First-principles data

(VO)2F4·3H2O (C2/c) was studied in r2SCAN+U+rVV10, where its minimum oxygen–hydrogen bond distance d_min equals 0.98 Å, its minimum vanadium–oxygen bond distance d_min equals 1.59 Å, its minimum hydrogen–fluorine bond distance d_min equals 1.72 Å and its minimum vanadium–fluorine bond distance d_min equals 1.93 Å.